Simulation summary

WCo2Al (P4/mmm); PBEsol; second-order elastic constant C13: 174.2 GPa; second-order elastic constant C33: 357.8 GPa; second-order elastic constant C44: 185.1 GPa; Poisson's ratio νH in the Hill approximation: 0.254; longitudinal sound velocity vl (polycrystalline): 6.208 km/s; polycrystalline transverse sound velocity: 3.566 km/s
In2GaN3 (P31m), neutral In antisite on the Ga site, 36-atom host supercell, chemical potentials taken from the elemental phases; LDA (remark: doubtful: it includes the strain energy of another functional's geometry); energy of formation: 0.93 eV
Ta4Mo3 (R3m), substitutional Nb on the Mo site (next to 1 Mo and 7 Ta), site fraction 1/12; r2SCAN; energy of substitution: 0.42 eV
Sr2Fe3O3S2 (Pbam), substitutional Cl on the S site, site fraction 1/8; LDA (remark: doubtful: it includes the strain energy of another functional's geometry); energy of substitution: -0.06 eV
FeCoNi (Imm2); PBEsol; density of states within about 0.4 eV of the Fermi energy: 1.181 states/eV per atom; spin polarization near EF: -47.84 %; maximum spin magnetic moment on a single atom: 2.523 Bohr magnetons
SnAu2F8 (P-1), sheet, 2 layers; rVV10 (remark: doubtful); hole effective mass (harmonic mean over directions): 5.625 mₑ
Hf3TiO8 (P-43m), neutral O interstitial, 24-atom cell, from the pure elements; SevenNet-0 (machine-learned potential); energy of formation: 2.51 eV
K2LiAlH6 (Fm-3m), substitutional Zn on the Li site, site fraction 1/4; vdW-DF3-opt2; theoretical width of the largest electronic gap close to EF: 1.565 eV; theoretical gap between the highest occupied and lowest unoccupied levels: 0.000 eV
Zr2RuPt3Si4 (P-4m2), substitutional Ta on the Zr site, site fraction 1/8; r²SCAN+SOC (remark: doubtful: it includes the strain energy of another functional's geometry); energy of substitution: 1.99 eV
CdSnS2 (P4/mmm), neutral H at an interstitial site, cell size N_atoms = 32; r²SCAN+D3(BJ); maximum displacement of a host atom from its unrelaxed position: 0.734 Å
Zr6RuTe2 (P31m), P substituting for Te, 1 in 6; r²SCAN+SOC (remark: doubtful: it includes the strain energy of another functional's geometry); energy of substitution: -0.93 eV
Tl4In3GaC6 (Pm); PBEsol; volume: 17.4 Å³/atom